First-principles data

Q: What does r2SCAN meta-GGA give for SrZrO3 [P4mm]?
A: The theoretical density is 5.27 g cm⁻³ and the signed distance to the hull of all other phases (positive above) is 39 meV per atom.
In the lab, SrZrO3 (Pnma) shows a density of 5.48 g/cm³.

Task: estimate the r2SCAN meta-GGA result for KNbTeO6 [Pnma].
Answer: theoretical density 4.34 g cm⁻³, signed distance to the hull of all other phases (positive above) -59 meV per atom and cohesive energy 4.99 eV atom⁻¹

Task: estimate the r2SCAN meta-GGA result for Rh3CdIn2 [P4/mmm].
Answer: theoretical density 11.01 g cm⁻³, cohesive energy 4.14 eV atom⁻¹ and DOS at EF 0.206 per eV per atom

Q: What does r2SCAN+U give for RbLi2FeF6 [R-3]?
A: The theoretical density is 3.31 g cm⁻³.

Task: estimate the r2SCAN+U result for Li3FeF6 [C2].
Answer: theoretical density 3.10 g cm⁻³ and signed distance to the hull of all other phases (positive above) 21 meV per atom

Task: estimate the r2SCAN meta-GGA result for Sr(SCN)2 [C2/c].
Answer: theoretical density 2.52 g cm⁻³, signed distance to the hull of all other phases (positive above) 144 meV per atom and cohesive energy 5.21 eV atom⁻¹

Q: What does r2SCAN meta-GGA give for Pd3InH [Pm-3m]?
A: The theoretical density is 10.85 g cm⁻³, the signed distance to the hull of all other phases (positive above) is -28 meV per atom and the DOS at EF is 0.09 per eV per atom.

Q: What does r2SCAN meta-GGA give for LaSbTe [P4/nmm]?
A: The theoretical density is 6.79 g cm⁻³, the signed distance to the hull of all other phases (positive above) is -88 meV per atom, the cohesive energy is 4.39 eV atom⁻¹ and the DOS at EF is 0.14 per eV per atom.

Task: estimate the r2SCAN meta-GGA result for Na5Ir2(HF2)F10 [C2] (without spin polarization).
Answer: theoretical density 4.84 g cm⁻³ and cohesive energy 3.89 eV atom⁻¹

Q: What does r2SCAN meta-GGA give for IrPt4Al2Si [Pbam]?
A: The theoretical density is 15.38 g cm⁻³, the signed distance to the hull of all other phases (positive above) is 118 meV per atom, the cohesive energy is 6.00 eV atom⁻¹ and the DOS at EF is 0.29 per eV per atom.

Task: estimate the r2SCAN meta-GGA result for Ba3Ge2C6H3 [P3m1].
Answer: theoretical density 4.55 g cm⁻³, signed distance to the hull of all other phases (positive above) 11 meV per atom, cohesive energy 5.12 eV atom⁻¹ and DOS at EF 0.14 per eV per atom

Task: estimate the r2SCAN meta-GGA result for α-cristobalite GaPO4.
Answer: theoretical density 3.27 g cm⁻³, signed distance to the hull of all other phases (positive above) 8 meV per atom and cohesive energy 5.24 eV atom⁻¹
Experimentally, GaPO4 (C2221) has a density of 3.26 g/cm³ (orthorhombic (pseudotetragonal), metastable modification, X-ray density).

Task: estimate the r2SCAN+rVV10 result for AgGe2SbTe4 [P4/mmm].
Answer: theoretical density 6.82 g cm⁻³, signed distance to the hull of all other phases (positive above) 72 meV per atom, cohesive energy 3.03 eV atom⁻¹ and DOS at EF 0.19 per eV per atom

Q: What does r2SCAN+D4 give for Li5Ti2(N3)N4 [R-3m]?
A: The theoretical density is 2.88 g cm⁻³, the signed distance to the hull of all other phases (positive above) is 174 meV per atom and the DOS at EF is 0.19 per eV per atom.

Task: estimate the r2SCAN meta-GGA result for HfRu2Be [Fm-3m].
Answer: theoretical density 11.54 g cm⁻³, signed distance to the hull of all other phases (positive above) 260 meV per atom and DOS at EF 0.93 per eV per atom

Q: What does DFT (PBEsol) give for NaSrBrCl2 [P63mc]?
A: The theoretical density is 2.88 g cm⁻³.

Task: estimate the r2SCAN meta-GGA result for Ta3Si2 [P4/mbm].
Answer: theoretical density 12.74 g cm⁻³, signed distance to the hull of all other phases (positive above) 44 meV per atom, cohesive energy 7.25 eV atom⁻¹ and DOS at EF 0.57 per eV per atom

Task: estimate the r2SCAN+rVV10 result for Ti4CNF4 [P2/m].
Answer: theoretical density 4.45 g cm⁻³, signed distance to the hull of all other phases (positive above) 13 meV per atom, cohesive energy 6.19 eV atom⁻¹ and DOS at EF 0.22 per eV per atom

Q: What does r2SCAN+D4 give for CdI2-type PtO2?
A: The theoretical density is 10.84 g cm⁻³.
When it is measured, the density is 10.2 g/cm³.

Task: estimate the r2SCAN+rVV10 result for CsSb [I41/a].
Answer: theoretical density 4.69 g cm⁻³, signed distance to the hull of all other phases (positive above) 13 meV per atom and cohesive energy 2.40 eV atom⁻¹
In experiments on CsSb (P212121), the density is 4.58 g/cm³ (X-ray).

Q: What does r2SCAN+D4 give for HI [P-4]?
A: The theoretical density is 3.54 g cm⁻³.
When HI (phase not stated) is measured, the density is 3.58 g/cm³ (corrected to 0 K).

Task: estimate the r2SCAN meta-GGA result for Rh2FeGa [Fm-3m].
Answer: theoretical density 10.25 g cm⁻³, signed distance to the hull of all other phases (positive above) -26 meV per atom, cohesive energy 5.14 eV atom⁻¹ and DOS at EF 0.98 per eV per atom

Q: What does r2SCAN meta-GGA give for AcGe [Cmcm]?
A: The theoretical density is 8.23 g cm⁻³, the signed distance to the hull of all other phases (positive above) is 48 meV per atom, the cohesive energy is 4.49 eV atom⁻¹ and the DOS at EF is 0.61 per eV per atom.

Q: What does r2SCAN+rVV10 give for TaNbTe4 [P2/m]?
A: The theoretical density is 7.96 g cm⁻³, the signed distance to the hull of all other phases (positive above) is 37 meV per atom, the cohesive energy is 4.64 eV atom⁻¹ and the DOS at EF is 0.64 per eV per atom.